Simulation summary

| Compound | System | Theory | Alloy formation energy referenced to the corresponding GeSiP₂ and SnSiP₂ sheets [meV atom⁻¹] |
|---|---|---|---|
| Sn2GeSi3P6 | sheet | PET-MAD-S 1.6+D3(BJ) (machine-learned potential) | 3.811 |